1. Hf₄Fe₂Al₅ (P2/m, monoclinic): r²SCAN Fermi-level DOS including spin-orbit effects 0.51 per eV per atom, cohesive energy with SOC 4.95 eV per atom
2. Ba₂CuAuN (P2₁/m, monoclinic): HSE calculated E_gap 0.00 eV
3. NbCuGa (I4/mmm, tetragonal): r²SCAN ⟨q_Bader⟩(Nb) 0.94 e, ⟨q_Bader⟩(Cu) -0.29 e, ⟨q_Bader⟩(Ga) -0.65 e
4. YNi (Cmcm, orthorhombic): r²SCAN bare plasma frequency ωpl 4.31 eV, root-mean-square Fermi velocity 4.39 ×10⁵ m/s, interconnect figure of merit ρλ 12.2 ×10⁻¹⁶ Ω m², minimum unscreened plasma frequency 3.27 eV, Drude plasma energy (maximum over directions) 5.07 eV, ρλ product along the best axis 8.95 ×10⁻¹⁶ Ω m²